First-principles data

Within HISS + one-dimensional multiphonon theory with HSE06 coupling, Sn_Ga–V_Ga in Ga1 N1 (N↑ − N↓ equivalent to 2 μB at q = 0 and 1 μB at q = -1) (remark: from an extrapolated curve; other routes probably dominate; such values missed their lab check badly, and real capture can be far faster) is found to have a direct multiphonon-emission cross section for conduction-band electron capture at 300 K, q = 0 of 7.3e-24 cm² and a direct non-radiative multiphonon capture cross-section for holes at 300 K, defect initially in charge state -1 of 1.6e-19 cm². La_Hf–H_i in monoclinic HfO2 (P21/c, no. 14) (net spin moment: 1 μB for charge -1, 0 μB for charge -2, metastable defect configuration for charge -1) was studied in HSE06 + one-dimensional multiphonon theory (remark: one charge is never the lowest (negative U); the host also self-traps holes; other routes probably dominate; near or past the s-wave limit, so it only shows fast capture; depends on where the coupling is taken; such values missed their lab check badly, and real capture can be far faster), where its direct non-radiative multiphonon capture cross-section for holes at 300 K, defect initially in charge state -2 equals 5.3e-16 cm², its direct non-radiative multiphonon capture cross-section for holes at 150 K, defect initially in charge state -2 equals 4e-16 cm², its direct non-radiative multiphonon capture cross-section for holes at 450 K, defect initially in charge state -2 equals 9.4e-16 cm², its hole capture coefficient C_p at 300 K by direct multiphonon capture, initial charge state -2 equals 3.5e-09 cm³/s and its E_a of the hole-capture cross-section σ_p(T) around 300 K (initial charge state q = -2) equals 0.03 eV.